Calculated properties

Calculations on trigonal S3 Se2 Te1 Zn6 (P3m1) (-0.75% biaxial strain in the (0001) plane) with HSE06 yield a strain component in the direction normal to (0001) of 0.440 %.
With r2SCAN, we obtain for Mg2Zn3Al (R-3m) (-1.6% biaxial strain in the (0001) plane) a strain component in the direction normal to (0001) of 1.792 %.